DFT results

FrPbBiCl6 (space group P312) by r2SCAN+rVV10 -> per-atom electron population of the occupied Cl(3p) states 5.5, occupied Cl 3p band centre relative to the VBM -1.56 eV
tetragonal titanium beryllide by r2SCAN meta-GGA -> per-atom electron population of the occupied Ti(3d) states 2.8, occupied Ti 3d band center relative to the Fermi level -1.78 eV
Cs2SrPuO4 (space group P2/m) by r2SCAN+U -> per-atom electron population of the occupied O(2p) states 5.0, occupied O 2p band centre relative to the VBM -2.08 eV
ScRuPtZn (space group Pmmm) by r2SCAN meta-GGA -> per-atom electron population of the occupied Zn(3d) states 9.9, occupied Zn 3d band center relative to the Fermi level -6.94 eV
RbAgSrCl4 (space group P2_1/m) by r2SCAN+rVV10 -> per-atom electron population of the occupied Rb(4p) states 6.0, occupied Rb 4p band centre relative to the VBM -9.65 eV, per-atom electron population of the occupied Ag(4d) states 9.9, occupied Ag 4d band centre relative to the VBM -1.94 eV, per-atom electron population of the occupied Cl(3p) states 5.7, occupied Cl 3p band centre relative to the VBM -2.24 eV
Rh6Ir2Cu (space group C2/m) by r2SCAN meta-GGA -> per-atom electron population of the occupied Rh(4d) states 8.2, occupied Rh 4d band center relative to the Fermi level -3.17 eV, per-atom electron population of the occupied Ir(5d) states 7.8, occupied Ir 5d band center relative to the Fermi level -3.61 eV, per-atom electron population of the occupied Cu(3d) states 9.7, occupied Cu 3d band center relative to the Fermi level -2.89 eV
Zn4Ga2Al (space group R-3m) by r2SCAN meta-GGA -> per-atom electron population of the occupied Zn(3d) states 10, occupied Zn 3d band center relative to the Fermi level -7.85 eV, per-atom electron population of the occupied Ga(4s) states 1.3, occupied Ga 4s band center relative to the Fermi level -5.86 eV, per-atom electron population of the occupied Ga(4p) states 2.4, occupied Ga 4p band center relative to the Fermi level -4.40 eV
Dy2Ni2Sn (space group P4/mbm) by r2SCAN meta-GGA -> per-atom electron population of the occupied Sn(5p) states 3.0, occupied Sn 5p band center relative to the Fermi level -2.80 eV